Computed values

Crystal; Symmetry; Method; Result
Cu2 Mg1 Sr1 Zn1; Imm2, #44; DFT-r2SCAN; ΔE_f -0.05 eV/atom
YPd6Ga4; P-6m2; DFT-r2SCAN; ΔE_f -0.79 eV/atom
Ag10 La1 Zn2; Fmmm, #69; DFT-r2SCAN; ΔE_f -0.11 eV/atom
Ca1 Mn1 O6 Sr1 Ti1; P21, #4; r²SCAN+U; "avg. Bader charge (Sr) 1.61 e; avg. Bader charge (Ca) 1.62 e; avg. Bader charge (Mn) 2.03 e; avg. Bader charge (Ti) 2.36 e; avg. Bader charge (O) -1.27 e"
Cu1 Rh2 Zr1; P4/mmm, #123; DFT-r2SCAN; bulk resistivity times mean free path along the axis where the product is largest 17.7 ×10⁻¹⁶ Ω m²
Cs2TlCeSe4; P2/m; r²SCAN+rVV10; magnitude of the Ce spin magnetic moment with spin-orbit coupling 0.73 μB
Ca2ZrPt3Ge4; P-4m2; DFT-r2SCAN; "free-carrier plasma energy without interband screening 3.61 eV; minimum principal-axis bare plasma energy ħω_p,min 1.84 eV; lowest plasmon excitation energy 15.06 eV; solar absorptivity of the opaque material 44 %; fraction of daylight transmitted by a 10-nm-thick film 26 %; spectral width of the hyperbolic regime 0.00 eV"
Al6 Ba2 Sr3; P-6m2, #187; DFT-r2SCAN; "G-modulus 18.6 GPa; E-modulus 47.0 GPa; Poisson ratio (ν) 0.27; density 3.48 g/cc; incompressibility K 33.3 GPa; universal anisotropy 0.06"